Computed values

* orthorhombic ZnCuBaPTe [Pnma, #62]: HSE06+D3 computed direct band gap 0.96 eV, computed SOC-corrected band gap 0.81 eV, density ρ 6.33 g/cc, signed distance to the hull of all other phases (positive above) 33 meV atom⁻¹
* monoclinic RuNiP6 [C2/m, #12]: r2SCAN formation enthalpy -0.46 eV atom⁻¹
* orthorhombic Zn2AsCl [Pbam, #55]: r2SCAN+rVV10 density ρ 4.48 g/cc, cohesive energy per atom 2.58 eV atom⁻¹
* orthorhombic SrBa2O3 [Immm, #71]: r2SCAN density ρ 5.71 g/cc, signed distance to the hull of all other phases (positive above) 21 meV atom⁻¹, cohesive energy per atom 5.20 eV atom⁻¹
* ScZr2N2 [R-3m]: r2SCAN+rVV10 formation enthalpy -1.72 eV atom⁻¹
* tetragonal Ga2Mg2SrN4 [P4/m, #83]: r2SCAN shear modulus 70 GPa, Young's modulus E 179 GPa
* triclinic W4Te11SeO48 [P-1, #2]: r2SCANh formation enthalpy -1.19 eV atom⁻¹
* tetragonal BeMgTe2 [I-42d, #122]: HSE06 atomic volume 27.5 Å³ per atom